Computed values

## surface-hydroxylated m-HfO₂(-111) (2.3 OH_t and 2.3 OH_br per nm²), Hf atom (in C16H41HfN4; bonded to 4 N, and to O of the surface) of reacted Hf(NEt2)4 (turned into C16H41HfN4 (with H from the slab, on O)), coverage 0.57 per nm²
PBEsol ΔSCF on r2SCAN+rVV10 geometries results
remark: its lab check passed, but had no case like this; other products may be lower; less sure for a transition metal in a compound
ΔBE(Hf 4f7/2) vs. the substrate peak: -1.21 eV

## hydroxylated hexagonal La₂O₃(0001) with a surface OH concentration of 10.0 × 10¹⁴ cm⁻², Hf atom (in C6H17HfN2O; bonded to 2 N and O, and to 3 O of the surface) of the adsorbed product of the step O-Hf(NEtMe)3* + H2O → O-Hf(NEtMe)2(OH)* + HNEtMe (earlier: Hf(NEtMe)4 binds at O-H and loses NEtMe as HNEtMe), coverage 0.83 per nm²
r2SCAN ΔSCF on r2SCAN+rVV10 geometries results
remark: not checked against measurements; one of several forms of this termination; the surface is metastable, as it has a lower form; the product may have lower forms; a little less sure, as it converged slowly; less sure for a transition metal in a compound
Hf 4f7/2 binding energy shift relative to Hf bonded to 4 N in gas-phase Hf(NEtMe)4: -1.06 eV
final-state (screening) contribution to the Hf 4f7/2 core-level shift relative to Hf bonded to 4 N in gaseous Hf(NEtMe)4: -0.64 eV

## bare Ge(100), with buckled dimers (p(2×2)), Hf atom (in C6H18HfN3; bonded to 2 N and 2 H, and to 2 Ge of the surface) of the adsorbed product of the step Hf(NMe2)3* → Hf(NMe2)2* + NMe2* (earlier: Hf(NMe2)4 dissociates at its bond to NMe2), coverage 0.78 per nm²
HSE06 ΔSCF on r2SCAN+rVV10 geometries results
remark: not checked against measurements; the product may have lower forms; less sure, as electrons probably drifted into a level that the hole pulls down; less sure for a transition metal in a compound
Hf 4f7/2 BE shift vs. Hf coordinated by 4 N in a free TDMAH molecule: 0.66 eV